First-principles data

bare (111) face of copper, reaction Ru(EtCp)2 → C14H17Ru* + H* (by C-H scission; Ru(EtCp)2 = bis(ethylcyclopentadienyl)ruthenium) at a full inhibitor layer of pyrrole (bound by pyrrole → C4H4N* + ½ H2; 4.0 per nm²), 1.48 nm² cell
functional: r2SCAN+rVV10
Bader charge of the reacting Cu atom at the transition state: 0.07 e
Bader charge of the reacting C atom at the transition state: -0.02 e
Bader charge of the reacting H atom at the transition state: -0.26 e

monoclinic HfO2 [P21/c], vacancy on Hf's site, charge -4
functional: DFT-r2SCAN
remark: a lower structure may have been missed; this charge state may not be the stable one
distance from the vacant site to O (the 7th nearest O): 2.47 Å

adsorbate-free Co (0001) facet, surface Co atom (bonded to H and 9 Co, and to Si of the adsorbate; 0.1 Å above the adsorbate-free surface's top heavy atom) beside reacted SiHCl3 (split into Cl2Si (on Co), H (on Co) and Cl (on Co)), coverage 1.19 per nm²
functional: r2SCAN ΔSCF on r2SCAN+rVV10 geometries
remark: its lab check passed, but had no case like this; its calibration, in a metal, may not carry over; other products may be lower; about the mean of a spin-split line
core-level Co 2p3/2 binding energy (from the Fermi level, calibrated to one measured line): 778.35 eV

Σ3 (441)/(225) [1-10] asymmetric tilt GB in bcc Ta
functional: DFT-r2SCAN
remark: not checked against measurements
work of cleaving the perfect crystal on the boundary's planes: 5.69 J/m²

diamond cubic Si, indium-silicon pair (In_Si–Si_i), in its lowest form at each charge
functional: DFT-HSE06
transition level above the valence band top at a hydrostatic volume change of -1.5% (+1/0): 1.093 eV
transition level above the valence band top at a hydrostatic volume change of +1.5% (+1/0): 1.109 eV
transition level above the valence band top at -1% strain under uniaxial stress along [110] in the most favourable orientation (+1/0): 1.024 eV

gas-phase reaction CH3CH(CH3)NCCHNC(CH3)CH3 → CH3C(CH3)NCHCN + CH3CHCH3
functional: r2SCAN-D4//PBE0-D3(BJ)
remark: not checked against measurements
reaction enthalpy at 298 K: 160.8 kJ/mol

cubic Rh [Fm-3m, no. 225], free-standing 1.1 nm thick (111) film, 5 atomic layers, with 8 H atoms/nm² adsorbed in an ordered layer on the top face
functional: DFT-r2SCAN
remark: not checked against measurements; magnetic here, unlike the bulk, perhaps spuriously
adsorption energy per H atom (against ½ H2, negative if bound, without zero-point energy): -0.59 eV

amorphous 1:1:2 indium-gallium-zinc oxide, O atom (neighbours Zn at 1.88 Å (which has 3 O), Zn at 2.02 Å (4 O), In at 2.18 Å (5 O), Zn at 2.19 Å (4 O); 2.6 Å from the defect) at an O vacancy (charge +1; the missing O was bonded to 2 In and 2 Zn; nearest metals In at 2.0 Å, Zn at 2.0 Å, In at 2.5 Å, Zn at 2.6 Å and Zn at 3.5 Å)
functional: DFT-r2SCAN
remark: not checked against measurements; a learned potential made the glass; this form is never the stable one in HSE06
isotropic ¹⁷O hyperfine coupling: -23.1 MHz
principal ¹⁷O hyperfine value (smallest in size): -15.3 MHz
principal ¹⁷O hyperfine value (middle in size): -15.4 MHz
principal ¹⁷O hyperfine value (largest in size): -38.6 MHz

Nb(110) with 3.3 F/nm² on the terrace, etch step *NbOF2 + *F → NbOF3(g) (the Nb is an adatom, and takes F from the terrace), 1.23 nm² cell
functional: rev-vdW-DF2//r2SCAN+rVV10
remark: not checked against measurements
desorption energy of the gaseous product (from its lowest adsorbed form found): 3.05 eV

amorphous In-Ga mixed oxide with a molar In-to-Ga ratio of 1:1, O atom (bonded to 2 In and 2 Ga; 3.49 Å from the defect) at interstitial H (charge -1; as a hydroxyl; nearest metals Ga at 2.5 Å, Ga at 2.5 Å, Ga at 2.5 Å, In at 2.5 Å and Ga at 3.1 Å)
functional: DFT-r2SCAN
remark: such values missed their lab check; a learned potential made the glass; metals trap two of the electrons, and in HSE06 such forms are almost never as stable as charge +1; includes a lasting rearrangement of the glass
quadrupole coupling C_Q of ¹⁷O: -2.46 MHz
field-gradient asymmetry η: 0.64

gaseous TaCl4(NMe2)⁻, doublet, anion of: tetrachloro(dimethylamido)tantalum
functional: ωB97X-D3(BJ)
Hirshfeld charge on the Ta atom: 0.47 e
least positive Hirshfeld charge on one Cl atom: -0.33 e
most positive Hirshfeld charge on one Cl atom: -0.29 e
Hirshfeld charge on the dimethylamido ligand: -0.23 e
Hirshfeld spin population on the Ta atom: 0.79
lowest Hirshfeld spin population on one Cl atom: 0.02

acid dissociation [Sn(NH3)2(H2O)2]²⁺ ⇌ [Sn(NH3)2(OH)(H2O)]⁺ + H⁺ in water
functional: PBE0-D3(BJ)/SMD//B3LYP-D4 with 12 explicit outer waters
remark: the same calculation in ωB97M-V/SMD missed its lab check; the method's mean absolute error on like measurements is 2.2 log units
pKa at 25 °C: 0.9

reaction Mo(CH3C(CH2)(CH3)N)((CH3)3CN)* → Mo((CH3)3CN)* + CH3C(CH2)(CH3)N* on Si-terminated Mo3Si(110)
functional: r2SCAN+rVV10//rev-vdW-DF2
remark: the same calculation in rev-vdW-DF2 missed its lab check
activation barrier from the adsorbed reactant: 1.02 eV

monoclinic Al1 Cu1 [C2/m, no. 12], ruthenium substitutional on aluminum (Ru_Al), the 2d Al site, cell with β = 125°
functional: RPBE + defect scattering theory
remark: not checked against measurements
residual resistivity in the dilute limit (averaged over directions): 22.3 μΩ cm per at.%

first intermediate in the aqueous cleavage of the Ti-N bond of Ti(OH)3-NHTi(OH)3 (a cluster model of the oxidised surface of a nitride of Ti) by NH2OH (by its O), 3 further explicit waters, etchant at 1 mol/L, a path on which the metal first binds the new group; at this point: with the bond whole and a new group other than water on the metal
functional: ωB97M-V/SMD//B3LYP-D4
Ti-N Wiberg bond order (bond to the leaving group): 0.47
intrinsic atomic orbital charge on the central Ti: 1.40 e
intrinsic atomic orbital charge on the leaving N: -0.96 e

am-Al2O3 with a surface F concentration of 7.2 at./nm², C atom (in C2H6Ga; bonded to 3 H and Ga; one of 2 alike) of reacted GaMe3 (split into C2H6Ga (on F) and CH3 (on Al)), coverage 0.90 per nm²
functional: PBEsol ΔSCF on r2SCAN+rVV10 geometries
remark: its lab check passed, but had no case like this; one small patch, and a learned potential made the glass; the surface is metastable, as it has a lower form; other products may be lower
core-level C 1s binding energy (from the vacuum level of the adsorbate-free surface, calibrated to one measured line): 290.94 eV